DFT results

crystal & symmetry & system & expt. & theory & remark & result \\
\hline
MgZn3Ge2O8 & R-3m & - & - & HLE16 & - & average ε_∞ 3.354; long-wavelength index of refraction (isotropic average) 1.831; refractive index difference n_e − n_o 0.018 \\
rhombohedral Na2ScInI6 & R3, No. 146 & - & - & AK13 & - & average ε_∞ 3.893; long-wavelength index of refraction (isotropic average) 1.973 \\
orthorhombic Bi2OSe2 & Cmc2_1, No. 36 & - & - & GGA-PBEsol & doubtful & average ε_∞ 15.16; long-wavelength index of refraction (isotropic average) 3.894 \\
triclinic Sc3AuO6 & P-1, No. 2 & - & - & r²SCAN+D3(BJ) & - & average ε_∞ 5.337; long-wavelength index of refraction (isotropic average) 2.310 \\
tetragonal Li3Hg2In3Te8 & P-4, No. 81 & - & - & GGA-PBEsol & doubtful & average ε_∞ 8.890; long-wavelength index of refraction (isotropic average) 2.982 \\
trigonal KNaTeBr6 & P312, No. 149 & -0.5% [11-20] uniaxial strain & - & r²SCAN & - & average ε_∞ 3.348; long-wavelength index of refraction (isotropic average) 1.830 \\
triclinic Au4Se4IBr3 & P1, No. 1 & - & - & GGA-PBEsol & doubtful & average ε_∞ 11.84; long-wavelength index of refraction (isotropic average) 3.441 \\
triclinic AgGaBr2I2 & P1, No. 1 & - & - & r²SCAN & - & average ε_∞ 3.591; long-wavelength index of refraction (isotropic average) 1.895 \\
GaAlIn2N4 & Pc & - & - & GGA-PBEsol & doubtful & average ε_∞ 6.610; long-wavelength index of refraction (isotropic average) 2.571 \\
monoclinic Tl2Ti2O7 & C2/m, No. 12 & - & - & N12 & - & average ε_∞ 5.334; long-wavelength index of refraction (isotropic average) 2.309 \\
CsCl3 & R-3m & - & - & r²SCAN+D3(BJ)-ATM & - & average ε_∞ 3.226; long-wavelength index of refraction (isotropic average) 1.796; refractive index difference n_e − n_o 0.633 \\
tetragonal K2NaLiSe2 & P-4m2, No. 115 & - & - & GGA-PBEsol & - & average ε_∞ 4.015; long-wavelength index of refraction (isotropic average) 2.004; refractive index difference n_e − n_o -0.023 \\
monoclinic KH2N & P2_1/m, No. 11 & - & - & PBEsol+D3(BJ) & - & average ε_∞ 2.756; long-wavelength index of refraction (isotropic average) 1.660 \\
β-aluminium titanate & - & -2.4% [010] uniaxial strain & unstrained Al2TiO5 (orthorhombic, Cmcm): refractive index = 1.98 (at 589 nm, least principal value) & r²SCAN+D3(BJ)-ATM & - & average ε_∞ 3.849; long-wavelength index of refraction (isotropic average) 1.962 \\
chalcopyrite ZGP & I-42d, No. 122 & +2.25% [100]/[001] shear strain & unstrained ZnGeP2 (chalcopyrite, I-42d): electronic permittivity = 10.07, refractive index = 3.09 & GGA-PBEsol & doubtful & average ε_∞ 12.31; long-wavelength index of refraction (isotropic average) 3.509 \\
rhombohedral Ga2Al2BP5 & R3m, No. 160 & biaxial ε_∥ = +1.5%, (10-10) plane & - & r²SCAN & doubtful & average ε_∞ 8.780; long-wavelength index of refraction (isotropic average) 2.963 \\